Ta2N [P-31m], (11-20) surface, 10.5 Å film
functional: DFT-r2SCAN
mean distance to the nearest neighbour: 2.115 Å
distance between the film's outermost nuclei: 9.248 Å
shortest distance between two atoms: 2.071 Å

ScOsGe [P-62m, No. 189], (10-10) surface, 12.0 Å film
functional: DFT-r2SCAN
mean distance to the nearest neighbour: 2.580 Å
distance between the film's outermost nuclei: 10.64 Å
shortest distance between two atoms: 2.447 Å

FeNi2 [I4/mmm, No. 139], (110) surface, 8.7 Å film
functional: DFT-PBEsol
mean distance to the nearest neighbour: 2.430 Å
distance between the film's outermost nuclei: 7.032 Å
shortest distance between two atoms: 2.415 Å

In3Te [P4/mmm, No. 123], (110) surface, 11.1 Å film
functional: DFT-r2SCAN
mean distance to the nearest neighbour: 3.265 Å
distance between the film's outermost nuclei: 8.829 Å
shortest distance between two atoms: 3.221 Å

HgZn2SSe2 [Cm, No. 8], (010) surface, 8.0 Å film
functional: DFT-HSE06
mean distance to the nearest neighbour: 2.381 Å
distance between the film's outermost nuclei: 6.668 Å
shortest distance between two atoms: 2.271 Å

Zr8N3O2 [C2/m, No. 12], (100) surface, 15.6 Å film
functional: DFT-r2SCAN
mean distance to the nearest neighbour: 2.207 Å
distance between the film's outermost nuclei: 15.01 Å
shortest distance between two atoms: 2.057 Å

Li2ZnSi [P6_3/mmc, No. 194], (0001) surface, 8.1 Å film
functional: DFT-r2SCAN
mean distance to the nearest neighbour: 2.549 Å
distance between the film's outermost nuclei: 6.690 Å
shortest distance between two atoms: 2.418 Å

Pt3Ni [I4/mmm], (100) surface, 5.7 Å film
functional: DFT-PBEsol
mean distance to the nearest neighbour: 2.629 Å
distance between the film's outermost nuclei: 3.731 Å
shortest distance between two atoms: 2.592 Å

La4RhIn [C2/c, No. 15], (001) surface, 11.2 Å film
functional: DFT-r2SCAN
mean distance to the nearest neighbour: 2.909 Å
distance between the film's outermost nuclei: 10.51 Å
shortest distance between two atoms: 2.667 Å

In3As2Sb [Cmc2_1, No. 36], (110) surface, 8.6 Å film
functional: DFT-r2SCAN
mean distance to the nearest neighbour: 2.640 Å
distance between the film's outermost nuclei: 8.469 Å
shortest distance between two atoms: 2.569 Å

CsEuS2 [R-3m, No. 166], (11-20) surface, 8.3 Å film
functional: DFT-PBEsol
mean distance to the nearest neighbour: 2.875 Å
distance between the film's outermost nuclei: 6.772 Å
shortest distance between two atoms: 2.646 Å

Sr2GaSbP [P2_1/m, No. 11], (010) surface, 8.8 Å film
functional: DFT-r2SCAN
mean distance to the nearest neighbour: 2.612 Å
distance between the film's outermost nuclei: 8.058 Å
shortest distance between two atoms: 2.242 Å

La5Ga2 [C2/c, No. 15], (001) surface, 8.7 Å film
functional: DFT-PBEsol
remark: doubtful: the cells may differ in a second way, such as a distortion that only some of them made, so their differences needn't come from the stated change
mean distance to the nearest neighbour: 3.024 Å
distance between the film's outermost nuclei: 7.061 Å

Mg4ZrAg5 [P4/mmm, No. 123], (110) surface, 9.0 Å film
functional: DFT-r2SCAN
mean distance to the nearest neighbour: 2.824 Å
distance between the film's outermost nuclei: 7.169 Å
shortest distance between two atoms: 2.773 Å

La2Cu2O5 [Pbam], (100) surface, 10.8 Å film
functional: DFT-r2SCAN
mean distance to the nearest neighbour: 2.030 Å
distance between the film's outermost nuclei: 10.58 Å
shortest distance between two atoms: 1.858 Å

V2WSi2 [P4/mbm], (100) surface, 9.7 Å film
functional: DFT-r2SCAN
mean distance to the nearest neighbour: 2.430 Å
distance between the film's outermost nuclei: 8.368 Å
shortest distance between two atoms: 2.356 Å

Ti3AsSe3 [P6_3/m, No. 176], (10-10) surface, 8.5 Å film
functional: DFT-r2SCAN
mean distance to the nearest neighbour: 2.479 Å
distance between the film's outermost nuclei: 7.801 Å
shortest distance between two atoms: 2.397 Å

FePt8, (100)-oriented slab, about 8 Å thick ({110} on the underlying cubic axes), with Cu for the outermost Pt
functional: DFT-PBEsol
mean distance to the nearest neighbour: 2.546 Å
height between the outermost atoms: 6.453 Å
distance from a replaced site to the nearest atom of the rest of the film: 2.494 Å

Sc4IrCu2In [R-3m], (11-20) surface, 11.6 Å film
functional: DFT-r2SCAN
mean distance to the nearest neighbour: 2.718 Å
distance between the film's outermost nuclei: 9.884 Å
shortest distance between two atoms: 2.575 Å

HfV2P [Cmcm], (110) surface, 12.6 Å film
functional: DFT-r2SCAN
mean distance to the nearest neighbour: 2.423 Å
distance between the film's outermost nuclei: 11.37 Å
shortest distance between two atoms: 2.291 Å

Mn2Ga5, (100)-oriented slab, about 9 Å thick, with Al for the outermost Ga
functional: DFT-PBEsol
mean distance to the nearest neighbour: 2.546 Å
height between the outermost atoms: 8.117 Å
distance from a replaced site to the nearest atom of the rest of the film: 2.514 Å

full-Heusler MgPd2Sb, (110) surface, 9.1 Å film
functional: DFT-r2SCAN
mean distance to the nearest neighbour: 2.711 Å
distance between the film's outermost nuclei: 7.251 Å
shortest distance between two atoms: 2.646 Å

Np2Pd2In [P4/mbm], (100) surface, 3.8 Å film
functional: DFT-PBEsol
remark: not the ground state
mean distance to the nearest neighbour: 2.749 Å
distance between the film's outermost nuclei: 2.275 Å
shortest distance between two atoms: 2.718 Å

GaAlNSb [Cc, No. 9], (010) surface, 7.5 Å film
functional: DFT-HSE06
mean distance to the nearest neighbour: 2.062 Å
distance between the film's outermost nuclei: 6.488 Å
shortest distance between two atoms: 1.824 Å